1. Ba2F2Se in I4/mmm, temp. 300 K: r2SCAN+rVV10 cubic-to-harmonic force ratio in percent at classical thermal displacements 20, percentage share of four-phonon interactions in the scattering of heat-conducting phonons 14, wave-like tunneling share of κ_L in percent 3
2. β′-MoO3 in P21/c, temp. 600 K: DFT (r2SCAN) cubic-to-harmonic force ratio in percent at classical thermal displacements 19, percentage share of four-phonon interactions in the scattering of heat-conducting phonons 19, wave-like tunneling share of κ_L in percent 36